First-principles data

At the r2SCAN level, Cm6TeO12 [R-3, No. 148] shows a mean net Bader charge per curium atom of 2.11 e, a mean Bader charge on tellurium atoms of 3.34 e and a mean Bader charge on oxygen atoms of -1.33 e.